PBE+D3(BJ) predicts that a neutral vacancy on the Se sublattice (V$_\text{Se}$) in Hf$_3$S$_5$Se (P3m1, trigonal) (36-atom cell) (remark: doubtful: the moment doesn't fit the electron count, so bands are partly filled on this k-mesh) has a net spin magnetisation per cell of 1.267 μ_B and a largest local magnetic moment (spin contribution) of 0.185 μ_B.

r²SCAN gives a neutral vacancy on the Cu sublattice (V$_\text{Cu}$) in CaCuF$_4$ (I4/mcm, tetragonal) (24-atom cell) (remark: doubtful: the moment doesn't fit the electron count, so bands are partly filled on this k-mesh) a net spin magnetisation per cell of 1.361 μ_B and a largest local magnetic moment (spin contribution) of 1.038 μ_B.

SCAN predicts that a neutral Al interstitial in Al5BP6 (Cm) (36-atom cell) has a net spin magnetisation per cell of 1 μ_B and a largest local magnetic moment (spin contribution) of 0.069 μ_B.

LDA gives V substituting for Ti in a sheet of TiS2 (1 in 12) (remark: doubtful: the moment doesn't fit the electron count, so bands are partly filled on this k-mesh) a net spin magnetisation per cell of 0.656 μ_B and a largest local magnetic moment (spin contribution) of 0.354 μ_B.

rSCAN gives neutral interstitial Li (Li$_\text{i}$) in B1 RbBr (32-atom cell) (remark: doubtful: the moment doesn't fit the electron count, so bands are partly filled on this k-mesh) a net spin magnetisation per cell of 0.632 μ_B and a largest local magnetic moment (spin contribution) of 0.003 μ_B.

r2SCAN+rVV10 predicts that N substituting for O (N$_\text{O}$) (site 2 of 3) in MoO$_3$-II (1 in 24) has a net spin magnetisation per cell of 1 μ_B and a largest local magnetic moment (spin contribution) of 0.619 μ_B.

r2SCAN+rVV10 predicts that B at a substitutional site (B$_\text{C}$) in a sheet of C (5.56% B) (remark: doubtful: the moment doesn't fit the electron count, so bands are partly filled on this k-mesh) has a net spin magnetisation per cell of 0.556 μ_B and a largest local magnetic moment (spin contribution) of 0.059 μ_B.

HSE06 predicts that a neutral As vacancy (site 4 of 4) in Ga5PAs4 (Cm) (30-atom cell) has a net spin magnetisation per cell of 1 μ_B and a largest local magnetic moment (spin contribution) of 0.136 μ_B.

PBEsol gives B substituting for C (B$_\text{C}$) (site 1 of 6) in SnSi$_5$C$_6$ (P3m1, trigonal) (1 in 18) (remark: doubtful) a net spin magnetisation per cell of 0.044 μ_B and a largest local magnetic moment (spin contribution) of 0.006 μ_B.

LDA gives Zn substituting for In in hexagonal InGaO3 (P63/mmc) (1 in 6) a net spin magnetisation per cell of 1.001 μ_B and a largest local magnetic moment (spin contribution) of 0.113 μ_B.

r2SCAN+rVV10 gives Si substituting for B (Si$_\text{B}$) in a sheet of BN (1 in 16) a net spin magnetisation per cell of 1 μ_B and a largest local magnetic moment (spin contribution) of 0.251 μ_B.

revTPSS gives a neutral vacancy on the O sublattice (V$_\text{O}$) (2-fold site) in pyrochlore In$_2$Mn$_2$O$_7$ (44-atom cell) (remark: doubtful: the moment doesn't fit the electron count, so bands are partly filled on this k-mesh) a net spin magnetisation per cell of 25.89 μ_B and a largest local magnetic moment (spin contribution) of 3.503 μ_B.

LDA predicts that As at a substitutional site (As$_\text{S}$) in S (P3$_1$21, trigonal) (under +1.5% of biaxial strain in the (0001) plane, 1 in 24) has a net spin magnetisation per cell of 1 μ_B and a largest local magnetic moment (spin contribution) of 0.251 μ_B.

PBEsol predicts that a neutral Cu interstitial in CaF2 (Fm-3m) (24-atom cell) has a net spin magnetisation per cell of 1 μ_B and a largest local magnetic moment (spin contribution) of 0.277 μ_B.

rev-vdW-DF2 gives Fe substituting for Hf in HfSnS4 (P-3m1) (1 in 4) a net spin magnetisation per cell of 1.999 μ_B and a largest local magnetic moment (spin contribution) of 1.826 μ_B.

PBE gives neutral interstitial Li (Li$_\text{i}$) in ordered Hf$_{0.5}$Zr$_{0.5}$O$_2$ (Pmma, orthorhombic) (24-atom cell) (remark: doubtful) a net spin magnetisation per cell of 0.000 μ_B and a largest local magnetic moment (spin contribution) of 0.000 μ_B.

vdW-DF-C09 predicts that Pb substituting for Ga (Pb$_\text{Ga}$) in ordered In$_{0.75}$Ga$_{0.25}$Se (Cm, monoclinic) (under +1% of biaxial strain in the (10-10) plane, 1 in 4) (remark: doubtful: the moment doesn't fit the electron count, so bands are partly filled on this k-mesh) has a net spin magnetisation per cell of 0.622 μ_B and a largest local magnetic moment (spin contribution) of 0.135 μ_B.

PBEsol gives Sb substituting for Ti (Sb$_\text{Ti}$) in ordered Hf$_{0.5}$Ti$_{0.5}$O$_2$ (Pmn2$_1$, orthorhombic) (1 in 4) a net spin magnetisation per cell of 1 μ_B and a largest local magnetic moment (spin contribution) of 0.142 μ_B.

LDA predicts that Se substituting for S (Se$_\text{S}$) in CeAsS (P4/nmm, tetragonal) (25% Se) (remark: doubtful) has a net spin magnetisation per cell of 2.362 μ_B.

PBE predicts that a neutral vacancy on the Zn sublattice (V$_\text{Zn}$) (site 1 of 2) in MgZn$_2$O$_3$ (P2$_1$, monoclinic) (24-atom cell) has a net spin magnetisation per cell of 1.998 μ_B and a largest local magnetic moment (spin contribution) of 0.358 μ_B.

PBE predicts that a neutral O vacancy (site 3 of 3) in RbLaRu2O6 (P4/mmm) (30-atom cell) (remark: doubtful) has a net spin magnetisation per cell of 2.292 μ_B and a largest local magnetic moment (spin contribution) of 1.495 μ_B.

PBEsol predicts that Pb substituting for Na (Pb$_\text{Na}$) in NaFeO$_2$ (C2/m, monoclinic) (1 in 8) (remark: doubtful) has a net spin magnetisation per cell of 0.376 μ_B and a largest local magnetic moment (spin contribution) of 3.726 μ_B.

RPBE predicts that Au substituting for Mg (Au$_\text{Mg}$) in K2NiF4-type Rb$_2$MgF$_4$ (1 in 5) has a net spin magnetisation per cell of 1 μ_B and a largest local magnetic moment (spin contribution) of 0.620 μ_B.

WC predicts that a neutral vacancy on the Mg sublattice (V$_\text{Mg}$) (site 2 of 3) in Mg$_3$CdZn$_2$O$_6$ (P3m1, trigonal) (36-atom cell) has a net spin magnetisation per cell of 1.999 μ_B and a largest local magnetic moment (spin contribution) of 0.268 μ_B.

LDA gives Nb substituting for W (Nb$_\text{W}$) in a sheet of WSe$_2$ (25% Nb) (remark: doubtful) a net spin magnetisation per cell of 0.319 μ_B and a largest local magnetic moment (spin contribution) of 0.052 μ_B.

PBE+D3 predicts that a neutral vacancy on the Ca sublattice (V$_\text{Ca}$) in CaLaAlO$_4$ (I4mm, tetragonal) (35-atom cell) (remark: doubtful) has a net spin magnetisation per cell of 1.998 μ_B.

PBEsol predicts that a neutral vacancy on the Si sublattice (V$_\text{Si}$) (site 9 of 13) in GeSi$_{13}$ (R3m, rhombohedral) (42-atom cell) has a net spin magnetisation per cell of 0.100 μ_B and a largest local magnetic moment (spin contribution) of 0.010 μ_B.

r²SCAN gives a neutral native Li interstitial (Li$_\text{i}$) in ordered Na$_{0.5}$Li$_{0.5}$NbO$_3$ (R3, rhombohedral) (40-atom cell) (remark: doubtful) a net spin magnetisation per cell of 0.259 μ_B and a largest local magnetic moment (spin contribution) of 0.026 μ_B.

optB88-vdW predicts that a neutral vacancy on the N sublattice (V$_\text{N}$) (site 1 of 2) in beta-Si$_3$N$_4$ (42-atom cell) has a net spin magnetisation per cell of 1 μ_B and a largest local magnetic moment (spin contribution) of 0.203 μ_B.

PBE gives a neutral vacancy on the Si sublattice (V$_\text{Si}$) (site 1 of 2) in SiO$_2$ (P2$_1$3, cubic) (24-atom cell) a net spin magnetisation per cell of 4 μ_B and a largest local magnetic moment (spin contribution) of 0.711 μ_B.

PBE+D3(BJ) gives Bi substituting for Se in W2S3Se (Pmm2) (1 in 4) (remark: doubtful: the moment doesn't fit the electron count, so bands are partly filled on this k-mesh) a net spin magnetisation per cell of 0.756 μ_B and a largest local magnetic moment (spin contribution) of 0.120 μ_B.

HSEsol predicts that neutral interstitial Li (Li$_\text{i}$) in K$_4$ZnAs$_2$ (R$\bar{3}$m, rhombohedral) (28-atom cell) (remark: doubtful) has a net spin magnetisation per cell of 1 μ_B.